Simulation summary

At the r²SCAN level, Ba2CuF6 (I4/mmm) shows an incompressibility of 68 GPa.

According to r²SCAN+U, Ag₂FeSbO₆ (P2₁/c) has a ratio of bulk modulus to shear modulus of 2.21, a longitudinal acoustic velocity of 6.07 km/s, a transverse acoustic velocity of 3.22 km/s, a mean acoustic wave velocity of 3.60 km/s, a T_D of 474 K and a κ_L,min of 1.4 W/m·K.